Simulation summary

We ran PET-OMat-S (machine-learned potential) on Ag5Li3 in P3m1 and found that its V/N is 17.3 Å^3/atom.

We ran PET-OMAD-S (machine-learned potential) on Co2PdSi6 in P-3m1 and found that its V/N is 13.5 Å^3/atom.

When TiGeO4 in Cmmm (-0.8% (001) biaxial strain) is calculated with PET-OMat-S+D3(BJ) (machine-learned potential), the V/N is 10.0 Å^3/atom.

When TiHfSr2O6 in I4/m is calculated with DFT-LDA, the V/N is 12.3 Å^3/atom.